{"compound": "an O vacancy with added Cl near the interface of amorphous Al2O3 on amorphous In3GaZn2O8", "system": "0.4 Å into the amorphous In3GaZn2O8 from interface 1", "method": "r2SCAN meta-GGA", "remark": "one site in one model; not checked against measurements", "binding energy of Cl relative to a free Cl atom (positive if bound), charge state +1 before and after binding [eV]": 4.48}
{"compound": "V_O–Cl complex near the a-SiO2/a-InGaZnO4 interface", "system": "2.2 angstroms inside the InGaZnO4 (amorphous) from interface 1", "method": "HSE06 hybrid DFT", "remark": "one site in one model; a lower structure may be missing; not checked against measurements", "energy required to remove the Cl atom to a free atom, with the Fermi level at the VBM of amorphous InGaZnO4 [eV]": 1.14, "binding energy Eb referenced to an isolated Cl atom, positive for a bound state, for the Fermi level at the middle of the amorphous InGaZnO4 band gap [eV]": 2.45}